the first transition state in the aqueous cleavage of the Si-As bond of SiF3-AsH2 (a cluster model of arsenic-doped silicon) by HF, 3 further explicit waters, etchant at 1 mol/L, associative path; at this point: Si-F forms and H transfer
functional: ωB97M-V/SMD//B3LYP-D4
Wiberg bond index (WBI) for the Si-As bond to the departing group: 0.98
charge of the central Si in Knizia's intrinsic atomic orbital scheme: 1.72 e
net atomic charge of the leaving As from IAO population analysis: -0.03 e
Wiberg index for the partially formed Si-F bond: 0.14